DFT results

Crystal & Symmetry & Functional & Result \\
\hline
orthorhombic Th$_{4}$CSe$_{3}$ & Cmmm & r2SCAN & bulk modulus 102 GPa \\
orthorhombic SrLa$_{2}$Y$_{2}$O$_{7}$ & Cmc2$_{1}$ & HSE06 & total magnetic moment per atom 0.0 μB/atom \\